Simulation summary

| Formula | Symmetry | Case | Method | Frequency below which heat is carried in 100 nm grains (50%) [cm-1] | Frequency below which heat is carried in 100 nm grains (90%) [cm-1] |
|---|---|---|---|---|---|
| CsHoCdTe3 | Cmcm | at a temperature of 300 K | r²SCAN+rVV10 | 34 | 87 |